Computed values

DFT-r2SCAN predicts that Sc4Pt5Cu [P4/mmm] has a λ at the reflectance dip of 410 nm and a reflectivity at the bottom of the spectral dip of 34 %.
DFT-r2SCAN gives As2 Ga1 Sc6 [P-62m] a λ at the reflectance dip of 420 nm and a reflectivity at the bottom of the spectral dip of 34 %.
DFT-r2SCAN predicts that Al1 Au3 [Pmmn] has a λ at the reflectance dip of 540 nm and a reflectivity at the bottom of the spectral dip of 50 %.
DFT-r2SCAN gives Al2 Ba1 Cu4 [I4/mcm] a λ at the reflectance dip of 420 nm and a reflectivity at the bottom of the spectral dip of 45 %.
DFT-r2SCAN gives Al2 C2 Cr1 Ta3 [P3m1] a λ at the reflectance dip of 480 nm and a reflectivity at the bottom of the spectral dip of 43 %.
DFT-r2SCAN gives Mo4 Nb1 V5 [P4/mmm] a λ at the reflectance dip of 420 nm and a reflectivity at the bottom of the spectral dip of 55 %.
DFT-r2SCAN predicts that L12 MnPt3 [Pm-3m] has a λ at the reflectance dip of 580 nm and a reflectivity at the bottom of the spectral dip of 54 %.
DFT-r2SCAN gives Cu1 Hf1 Ir1 Ti1 [F-43m] a λ at the reflectance dip of 470 nm and a reflectivity at the bottom of the spectral dip of 28 %.
DFT-r2SCAN predicts that LaCeCu2Ge2 [P-3m1] has a λ at the reflectance dip of 440 nm and a reflectivity at the bottom of the spectral dip of 38 %.
DFT-r2SCAN gives CeMg [P4/mmm] a λ at the reflectance dip of 500 nm and a reflectivity at the bottom of the spectral dip of 51 %.
DFT-r2SCAN predicts that ZrCuGaGe [P4/nmm] has a λ at the reflectance dip of 570 nm and a reflectivity at the bottom of the spectral dip of 43 %.
DFT-r2SCAN gives Ca1 Mg1 Pt2 Sc1 [I-4m2] a λ at the reflectance dip of 470 nm and a reflectivity at the bottom of the spectral dip of 39 %.